Calculated properties

Task: estimate the PBEsol on r²SCAN geometries result for substitutional Ir on the Ta site in amorphous Ta₄N₅ (unweighted average over sites) (remark: not checked against measurements; a learned potential made the glass).
Answer: substitution energy (against bulk Ir and bulk Ta) 2.62 eV

Q: What does scalar-relativistic r²SCAN give for an isolated pair of neutral Fe and Sr atoms (lowest electronic state found)?
A: The highest occupied orbital energy (0.6 Å apart) is -3.12 eV, the highest occupied orbital energy (0.7 Å apart) is -2.81 eV, the highest occupied orbital energy (0.8 Å apart) is -2.98 eV, the highest occupied orbital energy (0.9 Å apart) is -4.69 eV, the highest occupied orbital energy (1 Å apart) is -5.76 eV and the highest occupied orbital energy (1.1 Å apart) is -4.71 eV.

Q: What does HSE06 on r²SCAN geometries give for an O atom (of a hydroxyl; neighbours In at 2.08 Å (which has 4 O), In at 2.14 Å (6 O); H at 1.025 Å; 1.03 Å from the defect) at an O vacancy holding two H (charge +2; as one H on metal and a hydroxyl; the missing O was bonded to 3 In and 1 Ga; nearest metals In at 2.1 Å, Ga at 2.1 Å, In at 2.4 Å, In at 2.6 Å and In at 3.3 Å) in amorphous indium-gallium oxide (2:1 In:Ga) (remark: such values missed their lab check; a learned potential made the glass)?
A: The quadrupole coupling C_Q of ¹⁷O is 5.73 MHz and the field-gradient asymmetry η is 0.20.

Task: estimate the RPBE result for a tantalum-site vacancy next to a titanium-on-tantalum substitution (V_Ta–Ti_Ta) in theta-tantalum nitride (P-6m2, No. 187) (in the lowest-energy configuration along its migration path) (remark: not checked against measurements).
Answer: lowest principal value of the elastic dipole (positive if it expands the crystal) -26.6 eV, middle principal value of the elastic dipole (positive if it expands the crystal) -4.0 eV and highest principal value of the elastic dipole (positive if it expands the crystal) -3.4 eV

Q: What does r²SCAN-D4/SMD//B3LYP-D4 give for aqueous-phase Si–Cl cleavage through NH₃ attack on a Si(SiH₃)₃–Cl cluster representing silicon after halogen etching (3 additional explicit water molecules, 1 M etchant, associative mechanism) (remark: this method missed its lab check; the change with temperature is unreliable; rough, as its top isn't a saddle)?
A: The log10 of the Eyring rate per bond in s⁻¹ (80 °C, 1 mol/L of etchant) is 3.8.

Q: What does rev-vdW-DF2 give for gaseous ZnC14H24N2S4, the monomer of Zn2(C7H12NS2)4 (C7H12NS2 has SMILES S=C([S-])N1CCCCCC1) (from the crystal with space group P21/c, 2 formula units per primitive cell)?
A: The dipole moment is 0.75 D.

Q: What does PBEsol give for one adsorbed Ru atom on an Rh(111) substrate (unreacted with the surface) (remark: the same calculation in r2SCAN+rVV10 missed its lab check)?
A: The binding energy against the free atom (positive if bound) is 5.36 eV.

Q: What does RPBE on rescaled r²SCAN geometries give for the substitutional-interstitial Mn-C pair (Mn on the Cu site) in cubic copper (Fm-3m, No. 225) (supercell, N_sites = 108) (remark: not checked against measurements)?
A: The binding energy (of the most stable configuration found, positive if they attract) is 0.550 eV.

Q: What does TASK on r²SCAN+rVV10 geometries give for a wurtzite-structured AlN(0001) thin film with boron-terminated TiB₂(0001) top and bottom electrodes shorted together (8-cation-plane slab, TiB₂ in the AlB₂ structure epitaxially strained to the slab, atomically abrupt contacts, no domain walls) (remark: not checked against measurements)?
A: The out-of-plane electric field in the film (negative if it opposes the polarization) is 7.7 MV/cm.

Q: What does r²SCAN+rVV10 give for the reaction O-SiH3* + H2O → O-SiH2(OH)* + H2 (co-reactant's ligand exchange; following O-H* + SiH3(NiPr2) → O-SiH3* + HNiPr2; the grafted Si is bonded to one O of the surface) on α-cristobalite SiO2(101) with 4.9 single silanols per nm² (1.63 nm² cell)?
A: The lower bound on the transition state's imaginary frequency is 998 cm-1.

Q: What does PBEsol + transition-state theory with r²SCAN vibrations give for interstitial Cu in CuAl (C2/m) (cell with β = 125°) (remark: the same calculation in r2SCAN missed its lab check on diffusion in compounds)?
A: The log10 of the defect's own diffusion coefficient in cm²/s at 300 °C (along b) is -13.7.

Task: estimate the LDA result for wurtzite GaN alloyed with B at 8.33% of the cation sites ((0001) layer under equibiaxial strain of -1%, one Ga₄₄B₄N₄₈ special quasi-random cell, domain-wall-free polarity inversion through the h-BN-like layered structure).
Answer: spontaneous polarization (half the charge switched along c) 144.9 μC/cm²

Q: What does ωB97M-V//ωB97X-D3(BJ) give for the gas-phase unimolecular decomposition of the CuCl(N₂) cation to the CuCl cation and neutral N₂ (remark: not checked against measurements; unsure, as CCSD(T) disagrees)?
A: The dissociation energy at 0 K is 1.16 eV.

Q: What does r²SCAN + SOC + Boltzmann transport with a constant mean free path give for tetragonal KRh₂As₂ (I4/mmm, No. 139) (structure optimized with r2SCAN) (remark: the same calculation in r2SCAN missed its lab check; so anisotropic that a polycrystal's value can lie far from the mean)?
A: The ordinary weak-field Hall coefficient at 295 K (negative if electron-like) (field along a) is -6.81 ×10⁻¹⁰ m³/C, the ordinary weak-field Hall coefficient at 295 K (negative if electron-like) (field along c) is -8.08 ×10⁻¹⁰ m³/C and the ordinary weak-field Hall coefficient at 295 K (negative if electron-like) (averaged over directions) is -7.23 ×10⁻¹⁰ m³/C.

Task: estimate the transition-state theory on HSE06-D3(BJ)//r²SCAN+rVV10 result for the reaction C2H5* + H2 → C2H6 + H* at a full inhibitor layer of iodoethane (bound by EtI + H* → C2H5* + HI; 4.5 per nm²) on amorphous Al2O3 with 7.2 OH per nm² (1.11 nm² cell, gas at 10 Pa) (remark: r2SCAN+rVV10 missed its lab check on layers' densities and losses; one patch of a glass that a learned potential made; the slab has a lower form; with estimated vibrations).
Answer: log10 of the rate constant of the reaction from the adsorbed state in s⁻¹ (250 °C) -26.5

Task: estimate the HSE06 ΔSCF on r²SCAN+rVV10 geometries result for a C atom (bonded to 3 H and N) of gaseous methyl isocyanide (CNMe) (molecule in vacuo).
Answer: core-level C 1s binding energy (from the vacuum level, calibrated to one measured line) 293.39 eV and core-level C 1s binding-energy shift (relative to C bonded to 4 H in gaseous CH4) 2.55 eV

Task: estimate the RPBE//rev-vdW-DF2 result for CH₃C(CH)(CH₃)NH₂(ads) on Mo(110) (remark: the same calculation in rev-vdW-DF2 missed its lab check).
Answer: formation energy (against CH4(g), NH3(g) and H2(g)) 3.39 eV

Q: What does transition-state theory on optB88-vdW//r²SCAN+rVV10 give for the reaction C6H11O* + H2 → C6H12O + H* at a full inhibitor layer of 3-hexyne (bound by hexyne + H* → C6H11*; 3.0 per nm²) on hydroxylated monoclinic ZrO₂ (-111) surface with a bridging OH density of 4.5 nm⁻² (lateral cell area 1.33 nm², under 10 Pa of gas) (remark: r2SCAN+rVV10 missed its lab check on layers' densities and losses)?
A: The Arrhenius activation energy of desorption of the gaseous product (250 °C) is 1.02 eV and the log10 of the rate constant of desorption of the gaseous product in s⁻¹ (250 °C) is 9.5.

Q: What does LDA give for perovskite CaTiO3 with 2 Hf for Ti in 8 formula units (one quasi-random cell, stress-free, space group P21, pseudocubic axes a ≤ b ≤ c) (remark: the same calculation in PBEsol on the r2SCAN+rVV10 structure missed its lab check)?
A: The optical permittivity along a is 5.76, the optical permittivity along b is 5.64 and the optical permittivity along c is 5.71.

Q: What does r²SCAN+rVV10 give for vacancy-compensated Pbcn-HfO₂ containing 6.25 at.% Gd and 3.12 at.% Ti on a cation basis with 1.56% of its O sites empty (relaxed lattice parameters and positions (zero stress), one Hf₂₉Gd₂TiO₆₃ SQS, no configurational averaging) (remark: not checked against measurements)?
A: The energy relative to the polar Pca21 phase is 81.4 meV per formula unit.

Task: estimate the r²SCAN+rVV10 result for a polar o-phase (Pca21) HfO₂ (001) film with 3 layers of metal ions and vacuum on both sides (P along c, 1 F⁻ adsorbed on the P+ surface and 1 F substituting for O on the P− surface per 26 Å²) (remark: not checked against measurements).
Answer: polar displacement in the film's middle as a share of the bulk's (along the bulk's direction) 114 %, polar displacement of the cations relative to the anions in the film's middle (in-plane magnitude) 0.052 Å and polar displacement of the cations relative to the anions in the film's middle (toward the positive face) 0.326 Å

Q: What does ωB97M(2)//PBE0-D3(BJ) give for the gas-phase reaction TiCl4(PMe3) → TiCl4 + PMe3 (remark: not checked against measurements)?
A: The bond dissociation enthalpy at 298 K is 79.9 kJ/mol.

Q: What does r²SCAN+rVV10//rev-vdW-DF2 give for the reaction HCO* → CO* + H* on Al/Sc-terminated Al3Sc(111) (remark: the same calculation in rev-vdW-DF2 missed its lab check)?
A: The activation barrier from the adsorbed reactant is 1.01 eV.

Task: estimate the rev-vdW-DF2 result for Si-terminated NbSi₂(10-12) with an adlayer of CH (1.53 nm² surface supercell).
Answer: work function (5.9 per nm²) 4.24 eV and mean Bader charge per adsorbate (5.9 per nm²) -1.60 e

Q: What does B3LYP-D4/C-PCM with no outer waters give for the monoanion [ZnF₃(H₂O)₂]⁻ in water solution (singlet trigonal-bipyramidal complex)?
A: The O-H bond length of the most positive H is 0.971 Å, the zero-point energy is 135.9 kJ/mol and the coordination number of Zn is 5.

Task: estimate the B2GP-PLYP-D3(BJ)//ωB97X-D3(BJ) result for gaseous GaMe2(SiMe3) (name: dimethyl(trimethylsilyl)gallium) (remark: not checked against measurements).
Answer: vertical ionization energy 8.22 eV, adiabatic ionization energy 7.38 eV, adiabatic electron affinity 0.16 eV and anion vertical detachment energy 0.83 eV

Q: What does transition-state theory on rev-vdW-DF2//r²SCAN+rVV10 give for the reaction Cl* + H* → HCl(g) (recombinative desorption) at neighbouring atoms of two dimers in one row (Ge-Cl and Ge-H) on otherwise H-covered Si(001)-2×1, with its top three layers of Ge (surface cell area 2.36 nm²) (remark: r2SCAN+rVV10 missed its lab check on barriers; the saddle may be that of another motion)?
A: The log10 of the rate constant of crossing the barrier in s⁻¹ (400 °C) is 2.2, the log10 of the rate constant of crossing the barrier in s⁻¹ (600 °C) is 5.2, the log10 of the rate constant of crossing the barrier in s⁻¹ (800 °C) is 7.0 and the log10 of the rate constant of crossing the barrier in s⁻¹ (1000 °C) is 8.3.

Task: estimate the HISS result for V_N near the Si₃N₄/GaN interface on the polar faces of GaN (5.3 Å into the amorphous Si3N4 from interface 2, the N face, (000-1), of GaN against Si3N4, total charge +2, reaction: H in the N vacancy → the vacancy + H on a nearby anion) (remark: one path at one site in one model; a route with other bond changes is lower; not checked against measurements).
Answer: forward barrier 2.62 eV and reverse barrier 2.17 eV

Task: estimate the r²SCAN result for cubic rocksalt (B1) ZnO with 25% calcium substitution on the cation sublattice (relaxed lattice parameters and positions (zero stress), one Zn₃₆Ca₁₂O₄₈ SQS, no configurational averaging) (remark: the same calculation in HSE06 missed its lab check).
Answer: computed band gap (counting any defect levels) 2.26 eV

Q: What does ωB97M-V//ωB97X-D3(BJ) give for the gas-phase dissociative ionization e⁻ + Ge(OH)(OiPr) → Ge(OiPr) + OH⁺ + 2 e⁻ (remark: not checked against measurements)?
A: The thermochemical threshold energy at 0 K is 17.48 eV.

Q: What does scalar-relativistic ωB97M-V give for a neutral Sc atom interacting with a neutral Sn atom in vacuum (lowest unrestricted SCF solution located) (remark: unlike r2SCAN's)?
A: The net number of unpaired spins (0.45 Å apart) is 1, the net number of unpaired spins (0.5 Å apart) is 1 and the net number of unpaired spins (2.4 Å apart) is 3.

Task: estimate the LAK on r²SCAN geometries result for an O atom (bonded to 1 In and 3 Zn at 1.96 to 2.28 Å) in amorphous mixed oxide of indium, gallium and zinc in the atomic proportions 1:1:4 (quenched sample no. 2, free of defects) (remark: such values missed their lab check; a learned potential made the glass).
Answer: quadrupole coupling C_Q of ¹⁷O 3.91 MHz